crystal; space group; case; method; remark; electron band mass [m₀]
ZrSiC2; P3m1; -; PBE; doubtful; 0.52
BaHgGeSe4; Ama2; +5.4% shear strain between [001] and [010]; PBE; -; 0.51
Pb2HfSnO6; P4/mmm; -; PBE; -; 0.30
ZnSnO2; P4mm; -; rVV10; -; 0.35
Ag2PbGeTe4; Ama2; -2.4% biaxial strain in the (001) plane, other dimensions held; r2SCAN; -; 0.57
Ti2PbCaO6; P4mm; -; GLLB-SC; doubtful; 0.91
vanadium dibromide (VBr2); P-3m1; -; LDA; "not the ground state; doubtful"; 0.86
ordered Sn0.5Si0.5O2; C2; biaxially strained by -3% in the (001) plane, cell otherwise fixed; PBE; -; 0.64
Zn5PbS6; P3m1; -; LDA (VWN); -; 0.92
sodalite-type C4A3; -; -; PBE; -; 0.46
Bi2Mg2Ca; P-3m1; biaxially strained by -0.5% in the (0001) plane; r2SCAN; doubtful; 0.30
C3Si2; R3m; +1% biaxial strain in the (0001) plane; PBEsol; -; 0.41